Calculated properties

| Formula | System | Method | Remark | Result |
|---|---|---|---|---|
| splitting of HCOOH* into HCO* and OH* on the (321) face of molybdenum with preadsorbed bromine at 6.3 × 10¹⁴ cm⁻² | surface cell area 1.11 nm² | rev-vdW-DF2 | this method missed its lab check on clean surfaces' barriers | activation barrier from the adsorbed reactant 0.23 eV; reverse activation barrier from the separately adsorbed products 1.80 eV; energy of the transition state less that on the clean surface, both relative to the gas 0.85 eV |
| reaction Ir(MeCp)(cod)* → Ir(cod)* + (MeCp)* on Ir(111) precovered with 5.6 NH per nm² | 1.61 nm² cell, cod: 1,5-cyclooctadiene | rev-vdW-DF2 | this method missed its lab check on clean surfaces' barriers; the layer has a lower arrangement that the search missed; the search may have missed a lower arrangement of the layer; DFT didn't follow the whole path | activation barrier from the adsorbed reactant 1.95 eV; energy of the transition state relative to the gas-phase reactant 0.87 eV |
| reaction Hf(N(CH3)2)3(NH2)(Cp)* → Hf(N(CH3)2)2(NH2)(Cp)* + N(CH3)2* on Hf/N-terminated HfN(100) | - | r2SCAN+rVV10//rev-vdW-DF2 | the same calculation in rev-vdW-DF2 missed its lab check | activation barrier from the adsorbed reactant 0.54 eV |
| CH$_3$CH$_2$I(ads) → CH$_2$CH$_2$I(ads) + H(ads) on MeCp-covered Ru(0001) (1.9 MeCp/nm²) | surface cell area 1.59 nm² | optB88-vdW//rev-vdW-DF2 | the same calculation in rev-vdW-DF2 missed its lab check on clean surfaces' barriers; the saddle is mainly another motion than the bond's breaking; further bonds break past the saddle; the top lies below the separated reactants or products | activation barrier from the adsorbed reactant 0.05 eV |